formula & space group & method & result \\
\hline
Cs2PbCl2At2 & I4/mmm, #139 & PBEsol & static dielectric constant 11.2 \\
Ag2In5 & C2/m, #12 & PBEsol & lowest optical phonon at the zone centre (negative if imaginary) 16.58 cm⁻¹ \\